Computed values

* intermetallic Ni6CuIn3Au2 (Pmm2, No. 25): PET-OMat-S (machine-learned potential) bulk modulus 118 GPa
* In2Al3As2P3 (Cm, No. 8): MACE-MPA-0 (machine-learned potential) bulk modulus 78 GPa
* Al2CO (R3m, No. 160): DFT-PBEsol bulk modulus 149 GPa
* PtNi3GeSi (P3m1, No. 156): PET-OMat-S (machine-learned potential) bulk modulus 150 GPa
* InBP2 (P3m1, No. 156): DFT-PBEsol bulk modulus 88 GPa
* ordered Ta0.5Nb0.5Ru (P4/mmm, No. 123): PET-MAD-S 1.6 (machine-learned potential) bulk modulus 194 GPa
* Cu3VSeS3 (R3m, No. 160): PET-OMat-S (machine-learned potential) bulk modulus 42 GPa
* Ag2Cu3Al5 (C2/m): SevenNet-0 (machine-learned potential) bulk modulus 96 GPa
* intermetallic PtPdAuIn (Pmm2, No. 25): PET-MAD-S 1.6 (machine-learned potential) bulk modulus 139 GPa
* ordered W0.5Mo0.5N (Pmc2_1, No. 26): PET-OMat-S (machine-learned potential) bulk modulus 327 GPa
* Al2CS (P3m1): MACE-MPA-0+D3(BJ) (machine-learned potential) bulk modulus 109 GPa
* tantalum niobium nitride TaNb6N7 (P-6m2, No. 187): DFT-PBE bulk modulus 319 GPa
* intermetallic LiBi (P4/mmm, No. 123): DFT-PBE bulk modulus 36 GPa
* LaSH (P4/nmm, No. 129): DFT-PBE bulk modulus 73 GPa
* Pt3NiSiGe3 (Pm, No. 6): PET-OMat-S (machine-learned potential) bulk modulus 142 GPa
* Cu2In2SSe3 (C2, No. 5): PET-MAD-S 1.6 (machine-learned potential) bulk modulus 60 GPa
* YAlIn2N4 (Cmmm): DFT-PBE bulk modulus 172 GPa
* ordered ZrAs0.25P1.75 (Pm, No. 6): PET-OMat-S (machine-learned potential) bulk modulus 119 GPa
* Fe2PtNi9 (P4/mmm): MACE-MPA-0 (machine-learned potential) bulk modulus 212 GPa
* titanium cobalt nickel silicide Ti2CoNiSi2 (Pmn2_1, No. 31): PET-OMat-S (machine-learned potential) bulk modulus 169 GPa
* titanium palladium silicide TiPdSi2 (Pmn2_1, No. 31): MACE-MPA-0 (machine-learned potential) bulk modulus 141 GPa
* Si7CGe6 (Cm): MACE-MPA-0 (machine-learned potential) bulk modulus 72 GPa
* Zn3Tl3Al2GaO12 (Cm, No. 8): MACE-MPA-0+D3(BJ) (machine-learned potential) bulk modulus 150 GPa
* intermetallic Y3NiPd2Al3 (P-6, No. 174): MACE-MPA-0 (machine-learned potential) bulk modulus 82 GPa
* LaZn2Pt3 (Cmmm): SevenNet-l3i5 (machine-learned potential) bulk modulus 140 GPa
* intermetallic CoCu (P-6m2, No. 187): SevenNet-l3i5 (machine-learned potential) bulk modulus 199 GPa
* SnGe3Si8 (C2, No. 5): GFN1-xTB (tight binding) bulk modulus 80 GPa
* ordered Mg0.5Hg0.5I2 (P2_1/m, No. 11): PET-OMAD-S+D3(BJ) (machine-learned potential) bulk modulus 18 GPa
* Ba4ZrTiSn2O12 (I4/mmm, No. 139): rigid-ion Morse (force field) bulk modulus 161 GPa
* Fe3NiAu4 (P2/m): EAM (force field) bulk modulus 150 GPa
* Hf2TaNb2CN4 (Cm, No. 8): PET-OMat-S (machine-learned potential) bulk modulus 263 GPa
* indium gallium aluminum antimonide In2Ga2AlSb5 (Cm, No. 8): MACE-MPA-0 (machine-learned potential) bulk modulus 46 GPa